First-principles data

Q: What does DFT-LDA give for CdZnGe2Sb4 [I-4]?
A: The volume per atom is 28.7 A^3/atom.